Simulation summary

interstitial Ca in amorphous In2O3 (q = +2 e, averaged over the simulation cells) was studied in r2SCAN (remark: a learned potential made the glass), where its Bader charge on the calcium (Ca) atom at the migration transition state equals 1.53 e, its M_tot (migration transition state) equals 0.0 Bohr magnetons, its nearest-neighbour distance of Ca at the migration saddle point equals 2.15 Å and its host strain energy at the saddle point of the hop equals 4.60 eV.